{"compound": "intermediate in the gas-phase formation of CrH(O)2Cl and Al(CH3)2Cl from CrO2Cl2 and AlH(CH3)2 via ligand exchange", "system": "singlet, with both the old and the new bonds", "method": "ωB97X-D3(BJ)", "entropy at 298 K and 1 bar relative to the separated reactants [J/(mol K)]": -162.3, "Cr-Al distance (additional bond between the two reactants) [Å]": 2.98, "Cr-Al Mayer bond order (additional bond between the two reactants)": 0.19, "total Hirshfeld charge on the first reactant's atoms [e]": -0.10}
{"compound": "an intermediate of the gas-phase ligand exchange Co(Me-amd)2 + Al(CH3)3 → Co(Me-amd)(CH3) + Al(Me-amd)(CH3)2", "system": "quartet, with both the old and the new bonds; Me-amd: N,N'-dimethylacetamidinate", "method": "ωB97X-D3(BJ)", "entropy at 298 K and 1 bar relative to the separated reactants [J/(mol K)]": -202.5, "Co-Al distance (additional bond between the two reactants) [Å]": 2.53, "Co-Al Mayer bond order (additional bond between the two reactants)": 0.22, "Co-C distance (additional bond between the two reactants) [Å]": 2.48, "Co-C Mayer bond order (additional bond between the two reactants)": 0.22, "total Hirshfeld charge on the first reactant's atoms [e]": 0.10}